Calculated properties

Calculations on a free-standing 2D crystal of As₂SSe₂ with PBEsol (remark: doubtful) yield an E_vac − E_VBM of 5.2 eV.

With PBE, we obtain for a neutral Ge vacancy (site 2 of 2) in HfZrGe₂O₈ (space group C2, No. 5) (24-atom supercell) a M_tot per cell of 4 Bohr magnetons and a highest spin moment of any atom of 0.823 Bohr magnetons.

Calculations on an O dopant on a N site in willemite-II Si₃N₄ (space group I4̄3d, No. 220) (site fraction 1/16) with RPBE (remark: doubtful: it includes the strain energy of another functional's geometry) yield a substitution energy of 1.2 eV.

With PET-OMat-S (machine-learned potential), we obtain for Fe₅Co₄Ni (space group P4/mmm, No. 123) (remark: without LO-TO splitting) a maximum zone-center phonon frequency (no LO-TO splitting) of 268 1/cm.

Calculations on a (110)-oriented surface of zinc-blende AlAs (space group F4̄3m, No. 216) (t_film = 10.0 Å) with PET-MAD-S 1.6 (machine-learned potential) yield a surface energy of 0.8 J m⁻².

Calculations on NiCuSe₂S₂ (space group P2/m, No. 10) with SevenNet-l3i5 (machine-learned potential) yield a mean atomic volume of 17 Å³/atom.

With PBE, we obtain for a (001)-oriented surface of NbPS (space group Immm, No. 71) (t_film = 11.9 Å) a vacuum work function of 5.2 eV.

Calculations on Zn substituting for Si in A15 V3Si (space group Pm-3n) (12.5% Zn) with LDA (VWN) (remark: doubtful) yield a density of states N(E) averaged over approximately EF ± 0.4 eV of 1.209 states/eV per atom.